{"formula": "monoclinic P8SeS3", "sg": "Cm", "xc": "RPA@r²SCAN", "P2Se–P2S mixing energy (P21/m endmembers as reference) [meV/atom]": 0.767}